DFT results

| compound | space group | theory | theoretical least direct gap [eV] | measured |
|---|---|---|---|---|
| lead telluride PbTe | No. 194 | HSE | 1.02 | PbTe (rocksalt, Fm-3m): smallest direct gap 0.32 eV (300 K, direct) |